First-principles data

LiNaB$_2$C$_2$ (P$\bar{3}$m1, trigonal) by DFT (r2SCAN) => modulus of rigidity 129 GPa, Young modulus 301 GPa